{"formula": "HfTaSe2Te2", "sg": "P2/m", "xc": "HSE06+D3(BJ)", "remark": "without LO-TO splitting", "highest zone-center phonon [cm-1]": 242}